Within HSE, Si on C's site near the interface of SiO2 on the polar faces of 4H-SiC (model 3) (3.0 Å into the 4H-SiC from interface 2, the C face, (000-1), of 4H-SiC against SiO2, at a site bonded to 4 Si) (remark: one site in one model; one charge is only metastable; this method missed its lab check) is found to have a transition level above valence band of 4H-SiC (+2/+1) of -0.23 eV, a transition level below conduction band of 4H-SiC (+2/+1) of 3.36 eV, a transition level above valence band of amorphous SiO2 (+2/+1) of 2.45 eV, a transition level below conduction band of amorphous SiO2 (+2/+1) of 5.02 eV, a transition level above valence band of 4H-SiC (0/-1) of 3.28 eV and a transition level below conduction band of 4H-SiC (0/-1) of -0.14 eV.